Calculated properties

## Rb3Sr2CaCl9 [P-3m1]
r2SCAN+rVV10 shifted to the HSE06 gap results
photon energy hν at the 1 per micron onset of direct absorption: 6.37 eV
calculated optical absorption onset relative to E$_{g}$: 0.26 eV
photon energy hν at the 10 per micron onset of direct absorption: 7.39 eV
589 nm absorption coefficient due to k-conserving transitions: 0.00 per μm
theoretical maximum power conversion efficiency of a 0.5 μm thick solar cell from direct absorption: 0.0 %

## monoclinic Co$_{2}$PtRh$_{2}$ [No. 12]
r²SCAN results
modulus of the Co atomic spin moment with SO coupling: 2.21 μB
modulus of the Rh atomic spin moment with SO coupling: 0.79 μB
modulus of the Pt atomic spin moment with SO coupling: 0.35 μB
net spin magnetisation including spin-orbit coupling: 6.03 μB per formula unit

## monoclinic CuIrS$_{4}$ [No. 14]
r²SCAN results
reflectance at 450 nm: 32 %
reflectance at 550 nm: 34 %
reflectance at 633 nm: 41 %
reflectance at 650 nm: 43 %

## monoclinic Cu$_{2}$O$_{5}$Pt [No. 15]
r2SCAN+U results
N(E$_{F}$) including spin-orbit coupling: 0.14 per eV per atom